{"compound": "La2C2Te", "space_group": "C2/m", "method": "r2SCAN", "ΔHf [eV atom⁻¹]": -1.0}
{"compound": "Ag11Sb", "space_group": "C2/m", "method": "r2SCAN", "ΔHf [eV atom⁻¹]": 0.0}